Computed values

With r2SCAN+U, we obtain for MnCr2TiO6 (R3, rhombohedral) a cell volume per atom of 10.2 Å3/atom.